Calculated properties

Calculations on a neutral Sn vacancy in UNi4Sn (F-43m) (24-atom cell) with DFT (PBEsol) (remark: doubtful) yield a total spin moment m<sub>s</sub> of the cell of 0.489 μB.
With HSE12, we obtain for a Pt dopant on a Ni site (Pt<sub>Ni</sub>) in a sheet of Sn<sub>2</sub>NiF<sub>6</sub> (sublattice concentration 1/4) (remark: doubtful: a missing or small moment may come from starting with too little spin, or none) a total spin moment m<sub>s</sub> of the cell of 4 μB.
Calculations on an Y dopant on a Zr site (Y<sub>Zr</sub>) in ferroelectric orthorhombic zirconia (sublattice concentration 1/8) with r2SCAN meta-GGA yield a total spin moment m<sub>s</sub> of the cell of 1 μB and a highest spin moment of any atom of 0.367 μB.
Calculations on a Co dopant on a Nb site (Co<sub>Nb</sub>) in lithium niobite (LiNbO<sub>2</sub>) (x_Co = 12.5%) with PBEsol+SOC (remark: doubtful: the moment doesn't fit the electron count, so bands are partly filled on this k-mesh) yield a total spin moment m<sub>s</sub> of the cell of 3.597 μB, a highest spin moment of any atom of 2.234 μB and a largest orbital moment magnitude on any atom of 0.166 μB.
With rVV10, we obtain for P substituting for Se (site 2 of 5) in In7GaTe3Se5 (P3m1) (1 in 15) (remark: doubtful) a total spin moment m<sub>s</sub> of the cell of 0.344 μB and a highest spin moment of any atom of 0.060 μB.
Calculations on an Au dopant on an Al site (Au<sub>Al</sub>) (site 4 of 4) in kyanite (Al<sub>2</sub>SiO<sub>5</sub>) (sublattice concentration 1/8) with optB88-vdW (remark: doubtful: the moment doesn't fit the electron count, so bands are partly filled on this k-mesh) yield a total spin moment m<sub>s</sub> of the cell of 1.5 μB and a highest spin moment of any atom of 0.676 μB.
With r2SCAN+rVV10, we obtain for a Ta dopant on a Sn site (Ta<sub>Sn</sub>) in a sheet of SnTeS<sub>4</sub> (sublattice concentration 1/12) a total spin moment m<sub>s</sub> of the cell of 1 μB and a highest spin moment of any atom of 0.300 μB.
With PBEsol+U, we obtain for a neutral Zn antisite on the Sc site (Zn<sub>Sc</sub>) (4-fold site) in Sc<sub>2</sub>ZnO<sub>4</sub> (R3m, rhombohedral) (28-atom simulation cell) a total spin moment m<sub>s</sub> of the cell of 0.996 μB and a highest spin moment of any atom of 0.116 μB.
With r2SCAN meta-GGA, we obtain for an O dopant on a F site (O<sub>F</sub>) in Cs<sub>2</sub>NaTlF<sub>6</sub> (Fm-3m, cubic) (x_O = 4.17%) a total spin moment m<sub>s</sub> of the cell of 1 μB and a highest spin moment of any atom of 0.922 μB.
With r2SCAN+D3(BJ), we obtain for a Ti dopant on a Zn site (Ti<sub>Zn</sub>) (site 4 of 4) in 8H-zinc sulfide (sublattice concentration 1/24) a total spin moment m<sub>s</sub> of the cell of 2 μB and a highest spin moment of any atom of 1.477 μB.
Calculations on a Rh dopant on a Mo site (Rh<sub>Mo</sub>) in 3R-molybdenum disulfide (R3m, rhombohedral) (x_Rh = 5%) with rVV10 yield a total spin moment m<sub>s</sub> of the cell of 3 μB and a highest spin moment of any atom of 0.599 μB.
With HISS, we obtain for a neutral O vacancy (site 1 of 4) in V3MnO8 (C2) (24-atom cell) (remark: not the ground state) a total spin moment m<sub>s</sub> of the cell of 12 μB and a highest spin moment of any atom of 4.145 μB.